First-principles data

compound & case & theory & remark & result & lab value \\
\hline
Co$_2$MnSi(111) [Fm-3m] covered by YSi$_2$(11-20) [P6/mmm] & - & r2SCAN+rVV10 & - & work of separation W$_{sep}$ 4.30 J/m2; shortest interatomic distance across the interface 2.22 angstrom; interfacial contact potential -0.14 eV & - \\
crystalline Hf3Nb on amorphous ZrO2 with 7 O/nm² between them & - & r2SCAN & a learned potential made the glass & vacuum work function of the electrode cleaved from the insulator 3.876 eV; rigid work of separation 3.111 J/m2 & - \\
Sb in place of Si at the interface of SiO2 on Si(001), abrupt model & 0.84×10¹⁴ per cm² & r2SCAN & a nearly equal site gives another shift; includes band bending; an idealized interface; this method failed its lab check & dopant-induced potential step at the SiO$_2$/Si interface (positive when SiO$_2$ bands rise relative to Si) -0.37 eV & - \\
Re$_3$Mo on top of a-SiO$_2$ & - & r2SCAN with HSE06 band edges & a learned potential made the glass; doubtful & hole Schottky barrier 5.128 eV & - \\
film of Re on 3C-SiC(110) & - & r2SCAN with HSE06 band edges & this method failed its lab check & electron Schottky barrier 0.48 eV; hole Schottky barrier 1.74 eV & Re on SiC (6H): Schottky barrier for electrons = 0.8 eV (single crystal, (0001) face, 298 K, n-type, Si-face, XPS) \\
film of Dy on CdTe(001) & - & r2SCAN & - & interfacial energy -1.86 J/m2 & - \\
film of W$_5$Si$_3$ on F-terminated diamond(100) & - & r2SCAN with HSE06 band edges & this method failed its lab check & electron Schottky barrier 1.93 eV; hole Schottky barrier 3.37 eV & - \\
Hf$_3$Ta on top of a-ZrO$_2$ & - & r2SCAN with HSE06 band edges & a learned potential made the glass; doubtful & hole Schottky barrier 4.226 eV & - \\
HfS$_3$/InSe heterobilayer & - & HSE06 with r2SCAN's spin-orbit shift & - & computed band gap E$_g$ of InSe 2.388 eV; computed band gap E$_g$ of HfS$_3$ 1.937 eV & - \\
crystalline Zr$_3$TaN$_4$ on top of a-ZrO$_2$, interfacial oxygen 4.5 nm⁻² & - & r2SCAN & a learned potential made the glass & vacuum work function of the electrode cleaved from the insulator 5.613 eV & - \\
a-Ga$_{0.5}$Y$_{0.5}$O$_{0.91}$N$_{0.39}$ gate dielectric on 4H-SiC & - & r2SCAN & a learned potential made the glass & gate insulator density ρ$_{ins}$ 5.083 g cm⁻³; electronic dielectric constant of the gate insulator 4.293 & - \\
F-43m BN(110) on Fm-3m Pt(100) & - & r2SCAN+rVV10 & an idealized interface; this method failed its lab check & inverse interface capacitance (electronic and ionic response) -1.4 m²/F; relaxed-ion equivalent oxide thickness change ΔEOT -0.5 angstrom & - \\